DFT results

We ran PET-OMat-S (machine-learned potential) on tetragonal copper tungsten arsenide (Cu$_{3}$WAs$_{2}$) (space group P$\bar{4}$m2) and found that its bulk modulus B is 130 GPa.
When hexagonal potassium calcium phosphide (KCaP) (space group P$\bar{6}$2m) is calculated with DFT (PBEsol) (remark: without LO-TO splitting), the maximum zone-center phonon frequency (no LO-TO splitting) is 282 cm-1.
We ran SevenNet-l3i5 (machine-learned potential) on tetragonal ordered Sc$_{0.75}$Al$_{0.25}$N (space group I4/mmm) (ε$_{biax}$ = +0.5% in the (001) plane) and found that its strain energy per atom is 0.661 meV/atom and its average in-plane stress (tensile positive) is 1.928 GPa.
When CsKTa2O6 (space group Fm-3m) is calculated with DFT (PBEsol) (remark: doubtful), the direction-averaged hole mass m$_{h}$ (harmonic mean) is 1.414 m₀.
We ran DFT (r2SCAN) on tetragonal CdGeP$_{2}$ (space group I$\bar{4}$2d) (constrained to the CdGeAs$_{2}$ lattice) and found that its lowest optical-branch frequency at the BZ center (negative for an imaginary mode) is 67.20 cm-1.
When rhombohedral sodium indium bismuth iodide (NaIn$_{2}$BiI$_{6}$) (space group R3) is calculated with vdW-DF3-opt2, the cell volume per atom is 42.5 Å³ per atom.
We ran MACE-MPA-0 (machine-learned potential) on tetragonal Cs$_{2}$KZrOH$_{5}$ (space group I4mm) (uniaxially strained by -1% along [100]) and found that its cell volume per atom is 21.0 Å³ per atom.
When tetragonal Ti-Au-Ag compound Ti$_{2}$Au$_{3}$Ag (space group P4mm) (constrained to the Sc$_{2}$Au$_{3}$Ag lattice) is calculated with DFT (PBEsol), the magnetic moment per atom is 0.13 μ_B/atom.
We ran DFT (r2SCAN) on monoclinic thallium lithium calcium oxide (TlLiCa$_{3}$O$_{4}$) (space group Cm) and found that its direction-averaged hole mass m$_{h}$ (harmonic mean) is 1.691 m₀.
When Mg4SeTe3 (space group Cmmm) is calculated with hybrid DFT (HSE06), the calculated E$_{g}$^dir is 1.065 eV.
We ran PET-OMat-S (machine-learned potential) on zinc-blende GaSb (space group F$\bar{4}$3m) and found that its cell volume per atom is 30.0 Å³ per atom.
We ran hybrid DFT (HSE06) on Mg3CdSe4 (space group Cmmm) (on the lattice of Mg3ZnSe4) and found that its calculated E$_{g}$^dir is 1.821 eV.
We ran vdW-DF-cx on tetragonal yttrium cobalt phosphide (YCo$_{2}$P$_{2}$) (space group I4/mmm) (ε$_{biax}$ = -0.8% in the (100) plane) and found that its magnetic moment per atom is 0.26 μ_B/atom.
We ran PBEsol+DMFT on PtPd2 (space group Cmcm) (on the lattice of PtNi2) and found that its calculated band-gap energy is 0.00 eV.
In experiments on CaB2O4 (Pbcn), the formation enthalpy is -2031 kJ/mol (298 K). When CaB2O4 (space group Cccm) is calculated with r2SCAN+rVV10, the E$_{f}$ is -2.87 eV per atom.
When cubic V-W compound V$_{3}$W$_{5}$ (space group Im$\bar{3}$m) is calculated with DFT (PBEsol) (remark: without LO-TO splitting), the maximum zone-center phonon frequency (no LO-TO splitting) is 301 cm-1.